Computed values

## clean (100) surface of TiN, Mo(CO)6 adsorbed on a full inhibitor layer of butyltrihydroxysilane (bound by Si(nBu)(OH)3 → SiC4H11O3* + ½ H2; 5.6 per nm²), 1.78 nm² periodic slab model
transition-state theory on optB88-vdW//r2SCAN+rVV10 results
remark: not checked against measurements; with estimated vibrations
log10(k_des/s⁻¹) for molecular desorption at 150 °C: 12.6